Computed values

Formula  Space group  Method  Static refractive index n(0)  High-frequency dielectric constant  Optical constant n at 589 nm  Δn(λ → ∞)  Birefringence value (Δn) at λ = 589 nm  ν<sub>d</sub>
I<sub>4</sub>O<sub>12</sub>Pt  P-1, #2  r²SCAN+rVV10 shifted to the HSE06 gap  2.22  4.95  2.32  0.179  0.197  18